DFT results

Within PET-OMAD-S (machine-learned potential), the calcium magnesium titanium oxide CaMgTi2O6 [R3] is found to have a S-wave velocity of the polycrystalline material of 4.517 km/s and a θ_D from the mean sound velocity of 674.2 K.
the nickel aluminum germanide NiAlGe [P4/nmm] was studied in MACE-MPA-0 (machine-learned potential), where its lowest zone-center optical phonon frequency (negative if imaginary) equals 114.4 cm-1.